DFT results

β-gallia, iron–indium complex (FeGa–InGa), charge +1, spin 2, on the Ga site with 6 O at a mean 2.00 Å and the Ga site with 6 O at a mean 2.00 Å, about C1 symmetry, nucleus: O with 1 Fe at 1.85 Å and 2 Ga at 1.88 to 2.01 Å, 1.85 Å from the atom with the most spin by r2SCAN on HSE06 geometries (remark: the ground state is unsure; in a test radical the isotropic part was over 25% off the all-electron value) => ¹⁷O hyperfine coupling (A$_{xx}$ + A$_{yy}$ + A$_{zz}$)/3 -11.3 MHz, anisotropic ¹⁷O hyperfine coupling constant b (A∥ = a + 2b) -3.21 MHz
ferroelectric orthorhombic hafnium dioxide, nitrogen–scandium complex (NO–ScHf), ground-state configuration in each charge state by DD-r2SCAN (remark: the supercell may bias an open shell's anisotropy; not checked against measurements) => gradient of formation energy against tensile biaxial strain, (001) plane, charge +1, p-type limit (E$_{F}$ at VBM) -23 meV/%, formation energy change per unit tensile strain under [100] uniaxial stress, q = +1, E$_{F}$ at the valence band maximum 30 meV/%
RuAl(110)-supported Re_3 cluster (bare support), lowest-energy geometry found, no chemical reaction with the support by r2SCAN+rVV10 (remark: this method missed its lab check; the program warned about an electronic state; the slab's magnetism may be an artefact) => cluster binding energy per atom vs. separated adatoms on the surface (positive = bound) 0.45 eV, ΔE for detaching one adatom to infinite separation on the surface 0.62 eV, energy per metal atom referenced to the bulk phase of the metal 1.88 eV, per-atom atomization energy of the supported cluster, to free atoms and the bare surface 6.08 eV
HfZrO4 (Pc), Sc on Hf's site next to interstitial H, net spin 1 μB at charge +1 and 0 μB at charge 0, in a metastable form at charge +1 by HSE (remark: the host also self-traps holes; such barriers missed their lab check, and real ones can be far lower) => classical h⁺ capture barrier (CCD curve crossing, q$_{initial}$ = 0) 0.09 eV
loss of one H atom from adsorbed CH$_{2}$CH to the Hf/N-terminated HfN(100) surface, leaving CH$_{2}$C* and H* by harmonic transition-state theory on rev-vdW-DF2 (remark: this method missed its lab check on barriers) => log10 k$_{f}$(200 °C) in s⁻¹ 0.8, log10 k$_{f}$(300 °C) in s⁻¹ 2.8, log10 k$_{f}$(400 °C) in s⁻¹ 4.2, 300 °C reverse rate constant per site at unit coverages, log10(k/s⁻¹) 7.3
IGZO (InGaZnO$_{4}$) (P2/m), gallium–oxygen complex ($\mathrm{Ga_{Zn}}$–$\mathrm{O_{i}}$), no cation disorder, net spin moment per supercell 1 μB in charge state 0 and 0 μB in charge state -1 by r²SCAN (remark: one charge is never the lowest (negative U); this method missed its lab check) => (0/1-) thermodynamic transition level above the valence band edge 0.90 eV, (0/1-) thermodynamic transition level below the conduction band edge 0.90 eV
gaseous Cr(C6H6)(CO)2⁺, quartet, cation of: (benzene)dicarbonylchromium by r2SCAN-D4//ωB97X-D3(BJ) => ΔE$_{elec}$(sextet − quartet) 0.62 eV
non-crystalline In–Ga–Zn oxide with [In]:[Ga]:[Zn] = 1:1:4, O atom (neighbours Ga at 1.86 Å (which has 4 O), Ga at 1.87 Å (3 O), Zn at 2.00 Å (4 O); 3.33 Å from the defect) at an O vacancy holding one H (charge 0; as H on metal; the missing O was bonded to 1 Ga and 2 Zn; nearest metals Zn at 1.7 Å, Ga at 1.8 Å, Zn at 2.1 Å, Zn at 3.1 Å and Zn at 3.2 Å) by HSE06 on r2SCAN geometries (remark: a learned potential made the glass; it may ionize in a larger cell; this form is never the stable one in HSE06) => s-like net spin within the atom's PAW radius 0.007 electrons, p spin population ρ$_{p}$ inside the atom's PAW sphere 0.059 electrons
aqueous-phase hydrolysis of the In-P linkage by H$_{3}$O⁺ in the In(OH)$_{2}$(H$_{2}$O)-PH$_{2}$ cluster representing InP, 2 more waters included explicitly, 1 mol dm⁻³ etchant, proceeds by hydrolysis by ωB97M-V/SMD//B3LYP-D4 (remark: this method missed its lab check; the metal has fewer neighbors than in many solids, so may react far more easily than its film; the metal may hold too few waters; ωB97M-V's barriers on metals are below measured ones) => gas-phase electronic contribution to the activation free energy at 25 °C 132.5 kJ mol⁻¹, implicit solvation contribution to the free energy barrier at 25 °C -28.7 kJ mol⁻¹, ZPE contribution to ΔG‡ at 25 °C -14.5 kJ mol⁻¹, thermal enthalpy contribution to the Gibbs free energy of activation at 25 °C -3.5 kJ mol⁻¹, entropic barrier −TΔS‡ at 25 °C 5.3 kJ mol⁻¹
non-crystalline In–Ga–Zn oxide with [In]:[Ga]:[Zn] = 3:2:1, In atom (bonded to 6 O; 2.12 Å from the defect) at an O vacancy (charge +2; the missing O was bonded to 2 In, 1 Ga and 1 Zn; nearest metals Ga at 2.0 Å, In at 2.1 Å, Zn at 2.2 Å, In at 2.2 Å and In at 3.4 Å) by r²SCAN (remark: such values missed their lab check, which had only other elements; a learned potential made the glass) => ¹¹⁵In quadrupolar coupling constant C_Q -186 MHz, EFG tensor asymmetry 0.84
cleavage of N(CH$_{3}$)$_{3}$* into CH$_{3}$N(CH$_{2}$)CH$_{3}$* and H* on Al/Cu-terminated η2-CuAl(001) (setting with b shortest and a longest) by r2SCAN+rVV10//rev-vdW-DF2 (remark: the same calculation in rev-vdW-DF2 missed its lab check) => activation barrier relative to the adsorbed reactant 1.61 eV, E$_{a}$,app (from the gas-phase reactant) 0.23 eV
one NH3 molecule on free-standing monolayer 1H-MoS2 with a vacancy of one Mo and all its six S neighbours, chemisorbed by r2SCAN+rVV10 (remark: one such state, which may not be the lowest) => vertical distance from the center of mass (COM) to the sheet's midplane 1.56 Å, lateral distance of the center of mass from the defect center 1.45 Å, angle between the line from the molecule's N to the mean of its H and the normal that points away from the sheet 49 degrees, atoms-in-molecules (AIM) net charge of the molecule 0.04 e, shortest contact distance d$_{min}$ from N in the molecule to Mo in the sheet 2.39 Å, shortest contact distance d$_{min}$ from H in the molecule to Mo in the sheet 2.38 Å